First-principles data

r²SCAN gives PdMg2Ca8 [No. 12] an ε″ (interband, 3 eV) of 3.6 and an ε″ (interband, 5 eV) of 3.0.
r²SCAN predicts that MgHf2Rh4Zn [R-3m] has an ε″ (interband, 0.5 eV) of 70, an ε″ (interband, 0.75 eV) of 62, an ε″ (interband, 1 eV) of 52, an ε″ (interband, 1.25 eV) of 41, an ε″ (interband, 1.5 eV) of 26 and an ε″ (interband, 2 eV) of 11.
r²SCAN gives Nb7Li3O19 [No. 176] a DOS effective mass md* of the conduction band of 2.0 m_e, an effective density of states for electrons at T = 300 K of 7e+19 per cm³, an energy separation to the next conduction band of 0.17 eV, an effective hole mass of 2.9 m_e, a mh* (DOS) of 6.9 m_e and a VB effective density of states at 300 K of 4.6e+20 per cm³.
r2SCAN+U gives FeFr2F6 [No. 139] a net spin moment of 0.44 μ_B/atom.
r2SCAN+rVV10 gives La4SbTe2S [No. 10] a lightness (L*) of 55, a CIE a* of -2, a color parameter b* of -7 and a chroma C* of 7.
r²SCAN predicts that Hf4Ag3Au [P4mm] has an avg. Bader charge (Hf) of 0.84 e, an avg. Bader charge (Ag) of -0.70 e and an avg. Bader charge (Au) of -1.25 e.
HSE06 predicts that C7H8BiBr3Te [P21/c] has a theoretical band gap of 3.23 eV.
r²SCAN gives YAu4In3 [R-3m] a real permittivity ε′ at 633 nm of -12 and an imaginary permittivity ε″ at 633 nm of 23.